Simulation summary

formula  case  theory  result
[MoF₆(OH)]⁻ anion in water  capped octahedral, singlet  ωB97M-V/SMD//B3LYP-D4 with no outer waters  IAO charge on Mo 2.30 e; IAO charge per coordinated F (avg.) -0.51 e; hydroxide ligand IAO charge -0.22 e; IAO charge on the most positive H 0.433 e
[MoO₃(C₂H₃O₂)]⁻ anion in water  tetrahedral, singlet, ligand bound by 1 carboxyl O; ligand, in any protonation state: acetate  ωB97M-V/SMD//B3LYP-D4 with no outer waters  IAO charge on Mo 1.86 e; intrinsic atomic orbital charge on the acetate ligand -0.56 e; avg. O(oxo) IAO charge -0.77 e
aqueous [MoO₂(H₃SiO₄)₂(H₂O)₂] complex  distorted octahedral, singlet, ligand bound by 2 O, protonated at O ×6; ligand, in any protonation state: silicate  ωB97M-V/SMD//B3LYP-D4 with no outer waters  IAO charge on Mo 1.89 e; average net charge per H₃SiO₄ ligand from IAO population analysis -0.40 e; avg. O(oxo) IAO charge -0.59 e; mean IAO partial charge on the H₂O ligands 0.05 e; IAO charge on the most positive H 0.433 e
[MoF₂(OH)₂(H₂O)₂]⁻ anion in water  octahedral quartet, three unpaired electrons  ωB97M-V/SMD//B3LYP-D4 with no outer waters  IAO charge on Mo 1.47 e; IAO charge per coordinated F (avg.) -0.73 e; mean IAO partial charge on the H₂O ligands 0.15 e; ⟨q_IAO⟩ of the OH ligands -0.65 e; IAO charge on the most positive H 0.435 e; Mo spin population 2.78
aqueous [MoCl6]⁻  octahedral, doublet  ωB97M-V/SMD//B3LYP-D4 with no outer waters  IAO charge on Mo 1.25 e; IAO charge per coordinated Cl (avg.) -0.38 e; Mo spin population 0.91
aqueous [MoCl(OH)₃(H₂O)₂] complex  distorted octahedral, triplet  ωB97M-V/SMD//B3LYP-D4 with no outer waters  IAO charge on Mo 1.61 e; IAO charge q(Cl) of the ligand atom -0.57 e; ⟨q_IAO⟩ of the OH ligands -0.45 e; mean IAO partial charge on the H₂O ligands 0.16 e; IAO charge on the most positive H 0.443 e; Mo spin population 1.89
[MoO₃(C₉H₆NO)(H₂O)]⁻ anion in water  distorted octahedral, singlet, ligand bound by 1 phenolic O and 1 ring N; ligand, in any protonation state: 8-hydroxyquinolinate  ωB97M-V/SMD//B3LYP-D4 with no outer waters  IAO charge on Mo 1.78 e; intrinsic atomic orbital charge on the 8-hydroxyquinolinate ligand -0.49 e; avg. O(oxo) IAO charge -0.79 e; OH2 ligand group charge from intrinsic atomic orbital analysis 0.09 e; IAO charge on the most positive H 0.421 e
aqueous [MoOF₄(HF)] complex  distorted octahedral singlet complex  ωB97M-V/SMD//B3LYP-D4 with no outer waters  IAO charge on Mo 2.19 e; IAO charge per coordinated F (avg.) -0.47 e; net charge on the HF ligand from IAO population analysis 0.06 e; net charge on the oxo O atom from IAO population analysis -0.38 e; IAO charge on the most positive H 0.527 e
[MoO₃(C₂H₃O₂)(OH)]²⁻ in aqueous solution  distorted trigonal bipyramidal, singlet, ligand bound by 1 carboxyl O; ligand, in any protonation state: acetate  ωB97M-V/SMD//B3LYP-D4 with no outer waters  IAO charge on Mo 1.84 e; intrinsic atomic orbital charge on the acetate ligand -0.86 e; avg. O(oxo) IAO charge -0.82 e; hydroxide ligand IAO charge -0.52 e; IAO charge on the most positive H 0.388 e
[MoO(OH)₄]⁻ anion in water  distorted square pyramidal, doublet  ωB97M-V/SMD//B3LYP-D4 with no outer waters  IAO charge on Mo 1.82 e; ⟨q_IAO⟩ of the OH ligands -0.53 e; net charge on the oxo O atom from IAO population analysis -0.70 e; IAO charge on the most positive H 0.385 e; Mo spin population 0.99
aqueous [MoO3(C2H5O2)]⁻  tetrahedral, singlet, ligand bound by 1 alcohol O, protonated at alcohol O; ligand, in any protonation state: ethylene glycol  ωB97M-V/SMD//B3LYP-D4 with no outer waters  IAO charge on Mo 1.86 e; intrinsic atomic orbital charge on the ethylene glycol ligand -0.43 e; avg. O(oxo) IAO charge -0.81 e; IAO charge on the most positive H 0.381 e
aqueous [MoF(OH)3(H2O)2]  distorted octahedral, triplet  ωB97M-V/SMD//B3LYP-D4 with no outer waters  IAO charge on Mo 1.74 e; IAO charge q(F) of the ligand atom -0.65 e; ⟨q_IAO⟩ of the OH ligands -0.47 e; mean IAO partial charge on the H₂O ligands 0.16 e; IAO charge on the most positive H 0.442 e; Mo spin population 1.87
aqueous [MoOF(OH)2(H2O)2]  distorted octahedral, doublet  ωB97M-V/SMD//B3LYP-D4 with no outer waters  IAO charge on Mo 1.83 e; IAO charge q(F) of the ligand atom -0.63 e; ⟨q_IAO⟩ of the OH ligands -0.46 e; mean IAO partial charge on the H₂O ligands 0.14 e; net charge on the oxo O atom from IAO population analysis -0.58 e; IAO charge on the most positive H 0.444 e
aqueous [MoO(O2)2(H2O)2]  distorted pentagonal bipyramidal, singlet, ligand bound by 4 O; ligand, in any protonation state: peroxide  ωB97M-V/SMD//B3LYP-D4 with no outer waters  IAO charge on Mo 1.83 e; average net charge per O₂ ligand from IAO population analysis -0.83 e; mean IAO partial charge on the H₂O ligands 0.17 e; net charge on the oxo O atom from IAO population analysis -0.51 e; IAO charge on the most positive H 0.458 e
[MoCl₅(H₂O)]⁻ anion in water  octahedral triplet, two unpaired electrons  ωB97M-V/SMD//B3LYP-D4 with no outer waters  IAO charge on Mo 1.25 e; IAO charge per coordinated Cl (avg.) -0.48 e; OH2 ligand group charge from intrinsic atomic orbital analysis 0.18 e; IAO charge on the most positive H 0.440 e; Mo spin population 1.84
[MoF₅(H₂O)]²⁻ in aqueous solution  octahedral quartet, three unpaired electrons  ωB97M-V/SMD//B3LYP-D4 with no outer waters  IAO charge on Mo 1.55 e; IAO charge per coordinated F (avg.) -0.74 e; OH2 ligand group charge from intrinsic atomic orbital analysis 0.15 e; IAO charge on the most positive H 0.434 e; Mo spin population 2.76
aqueous [MoF3(OH)(H2O)2]  distorted octahedral, triplet  ωB97M-V/SMD//B3LYP-D4 with no outer waters  IAO charge on Mo 1.83 e; IAO charge per coordinated F (avg.) -0.60 e; mean IAO partial charge on the H₂O ligands 0.17 e; hydroxide ligand IAO charge -0.36 e; IAO charge on the most positive H 0.446 e; Mo spin population 1.82
[MoO₃(H₂SiO₄)]²⁻ in aqueous solution  tetrahedral, singlet, ligand bound by 1 O, protonated at O ×2; ligand, in any protonation state: silicate  ωB97M-V/SMD//B3LYP-D4 with no outer waters  IAO charge on Mo 1.87 e; net charge on the H₂SiO₄ ligand from IAO population analysis -1.42 e; avg. O(oxo) IAO charge -0.82 e; IAO charge on the most positive H 0.409 e